DFT results

1. TiN(111) terminated by a full O overlayer where the next N plane would sit, with one H per three O, reaction O-H* + Ru(cymene)(chd) → O-Ru(chd)(cymene·H)* (Ru(cymene)(chd) = (1,3-cyclohexadiene)(p-cymene)ruthenium), 0.93 nm² cell: rev-vdW-DF2//r2SCAN+rVV10 (remark: not checked against measurements) reaction energy before product desorption, relative to the separated reactants 0.05 eV
2. amorphous HfO2 with 6.7 OH/nm², trimethylgallium adsorbed on a full inhibitor layer of (dimethylamino)trimethylsilane (bound by SiMe3(NMe2) + H* → SiC3H9* + C2H7N; 2.5 per nm²), 1.19 nm² cell: transition-state theory on ωB97M-V//r2SCAN+rVV10 (remark: not checked against measurements; one patch of a glass that a learned potential made; with estimated vibrations) base-10 logarithm of the rate constant for desorption of the intact molecule in s⁻¹ at 150 °C 10.1, base-10 logarithm of the rate constant for desorption of the intact molecule in s⁻¹ at 250 °C 12.1
3. clean (0001) facet of Ru, reaction [C9H21NO3Si]H* + Ru(EtCp)2 → [C9H21NO3Si]Ru(EtCp)* + EtCpH (Ru(EtCp)2 = bis(ethylcyclopentadienyl)ruthenium) at a full inhibitor layer of (3-aminopropyl)triethoxysilane (bound by APTES → SiC9H22NO3* + ½ H2; 1.3 per nm²), 1.57 nm² cell, gas at 10 Pa: transition-state theory on optB88-vdW//r2SCAN+rVV10 (remark: not checked against measurements; from a constrained structure, not a true saddle; the final products' energy is unknown; with estimated vibrations) log10 of the net turnover frequency in s⁻¹ at 150 °C, neglecting competing reactions -17.0, log10 of the net turnover frequency in s⁻¹ at 250 °C, neglecting competing reactions -14.0, log10 of the net turnover frequency in s⁻¹ at 350 °C, neglecting competing reactions -12.0
4. clean (110) facet of W, reaction [C4H9S]* + Hf(MeCp)2Me2 → Me* + [C4H9S]Hf(MeCp)2Me (Hf(MeCp)2Me2 = dimethylbis(methylcyclopentadienyl)hafnium) at a full inhibitor layer of butanethiol (bound by BuSH → C4H9S* + ½ H2; 6.1 per nm²), less one molecule per cell,, 1.48 nm² cell, gas at 10 Pa: transition-state theory on r2SCAN+rVV10 (remark: not checked against measurements; from a constrained structure, not a true saddle; the reference layer relaxed to a lower form; with estimated vibrations) log10(A / s⁻¹) for the reaction from the adsorbed state at 250 °C 11.3, log10 of the forward rate constant from the adsorbed state (s⁻¹) at 250 °C -39.9